Within r²SCAN, TmMo6Se8 (R-3) is found to have a thulium 5d occupation number per atom of 1.7, a molybdenum 4d occupation number per atom of 5.2, a DOS-weighted average of E − E_F over occupied Mo 4d states of -2.47 eV, a selenium 4p occupation number per atom of 4.4 and a DOS-weighted average of E − E_F over occupied Se 4p states of -3.60 eV.